Computed values

ZrNi$_{2}$Cu (I4/mmm, tetragonal) / PBEsol / electronic DOS in a window of about ±0.4 eV centered on the Fermi energy 0.429 states/eV per atom